Calculated properties

r2SCAN meta-GGA run on KLiCdS2 in P3m1, No. 156 finished: electron effective mass m* = 0.25 m_0
r2SCAN meta-GGA run on GeSn4SeTe4 in I4mm, No. 107 finished: electron effective mass m* = 0.17 m_0
DFT (PBEsol) run on Mg3Zn4O7 in R3m, No. 160 finished: electron effective mass m* = 0.23 m_0
mBJ run on PbCd5Te6 in R3 finished: electron effective mass m* = 0.20 m_0
TASK run on Hg2Cd2SeTe3 in Amm2 finished: electron effective mass m* = 0.05 m_0
DFT (PBEsol) run on Mg4Hg2Se2TeS3 in C2, No. 5 finished: electron effective mass m* = 0.15 m_0
r2SCAN+D4 run on RbLaO2 in P63/mmc, No. 194 finished: electron effective mass m* = 0.79 m_0
DFT (PBEsol) run on BeZnSnSiP4 in I-4, No. 82 finished: electron effective mass m* = 0.29 m_0
mBJ run on KGeF3 in P21/m, No. 11 (remark: doubtful) finished: electron effective mass m* = 2.70 m_0
DFT (PBEsol) run on ZrRhBi in F-43m, No. 216 (remark: doubtful) finished: electron effective mass m* = 1.61 m_0
r2SCAN meta-GGA run on SnGeSSe in R3m finished: electron effective mass m* = 0.27 m_0
DFT (PBEsol) run on Ac4N2Se2O in Cm, No. 8 (remark: doubtful) finished: electron effective mass m* = 0.89 m_0
DFT (PBEsol) run on kesterite-type Cu2MnGeS4 (remark: doubtful: two programs disagree under PBEsol) finished: electron effective mass m* = 1.17 m_0
DFT-LDA run on NaLiO2 in P-6m2 finished: electron effective mass m* = 0.65 m_0
HISS+SOC run on Rb2Cu2HfS4 in C222 finished: electron effective mass m* = 0.55 m_0
SCAN+rVV10 run on InGaScAsS3 in Cm, No. 8 (remark: doubtful) finished: electron effective mass m* = 0.24 m_0
DFT (PBEsol) run on RbAg3TeSe in P3m1, No. 156 finished: electron effective mass m* = 0.57 m_0
r2SCAN meta-GGA run on NaIrSe2 in R-3m finished: electron effective mass m* = 0.31 m_0
r2SCAN meta-GGA run on half-Heusler HfNiPb finished: electron effective mass m* = 0.52 m_0
r2SCAN meta-GGA run on Mg2Pb4S5Se in Pmm2, No. 25 finished: electron effective mass m* = 0.27 m_0
EV93 run on TlCuAgInCl6 in R3, No. 146 finished: electron effective mass m* = 0.65 m_0
DFT (PBEsol) run on Ba2Ga2O5 in Imma finished: electron effective mass m* = 0.21 m_0
r2SCAN+rVV10 run on HfTeH2 in R-3m (remark: doubtful: the gap is so narrow that the bands may be inverted) finished: electron effective mass m* = 0.41 m_0
MN15-L run on BeAgVO4 in I-4 (remark: doubtful) finished: electron effective mass m* = 1.98 m_0